Calculated properties

formula & symmetry & method & volume [A^3/atom] \\
\hline
monoclinic Sr$_{2}$PbSnO$_{6}$ & P2$_{1}$/c & MACE-MPA-0 (machine-learned potential) & 14.5 \\